First-principles data

rev-vdW-DF2 predicts that pyridine on clean Ru(0001) (coverage 0.99 per nm², intact) has a shortest bond from adsorbate N to surface Ru of 2.08 Å.